First-principles data

PBEsol run on hexagonal Ru (ruthenium) [P6₃/mmc, #194], migration of a substitutional Mg impurity atom into a neighboring V_Ru, jump vector (0.33, 0.67, 0.5) in fractional coordinates, jump length 2.64 Å (remark: not checked against measurements) finished: migration barrier = 0.72 eV
r2SCAN run on RhSi [Pnma], jump of one host Rh atom into a neighboring Rh vacancy, 2.84 Å jump with fractional vector -0.5, 0, -0.1 (remark: not checked against measurements) finished: migration barrier = 2.63 eV
PBEsol run on cubic Nb (niobium) [Im3̄m, #229], migration of a substitutional Ti impurity atom into a neighboring V_Nb, jump vector (0.5, 0.5, 0.5) in fractional coordinates, jump length 2.86 Å (remark: not checked against measurements) finished: migration barrier = 0.52 eV
RPBE run on cubic Al (aluminum) [Fm3̄m, #225], migration of a substitutional Fe impurity atom into a neighboring V_Al, jump vector (0, 0.5, 0.5) in fractional coordinates, jump length 2.83 Å (remark: not checked against measurements) finished: migration barrier = 1.11 eV
r2SCAN run on orthorhombic CaSi (calcium monosilicide) [Cmcm, #63], migration of a lattice Ca atom into a neighboring V_Ca site, jump vector (-0.5, -0.22, -0.5) in fractional coordinates, jump length 3.83 Å (remark: not checked against measurements) finished: migration barrier = 1.26 eV
PBEsol run on W [Im-3m], jump of one solute Ir atom into a neighboring W vacancy, 2.74 Å jump with fractional vector 0.5, 0.5, 0.5 (remark: not checked against measurements) finished: migration barrier = 1.14 eV
PBEsol run on Rh [Fm-3m], jump of one solute Ge atom into a neighboring Rh vacancy, 2.69 Å jump with fractional vector 0, 0.5, 0.5 (remark: not checked against measurements) finished: migration barrier = 0.50 eV
PBEsol run on cubic Ta (tantalum) [Im3̄m, #229], migration of a substitutional Fe impurity atom into a neighboring V_Ta, jump vector (0.5, 0.5, 0.5) in fractional coordinates, jump length 2.86 Å (remark: not checked against measurements) finished: migration barrier = 0.97 eV